Computed values

ωB97X-D3(BJ) run on protonolysis reaction Ga(C2H5)(CH3O)2(g) + CH3OH(g) → Ga(CH3O)3(g) + C2H6(g) finished: d(Ga–O) of the new bond in the first product = 1.77 Å, Mayer bond order of the new Ga-O bond in the first product = 1.11, Hirshfeld charge q(Ga) in the first product = 0.69 e, interatomic distance R(H-C) of the newly created bond in the second product = 1.10 Å, MBO(H–C) for the new bond in the second product = 0.98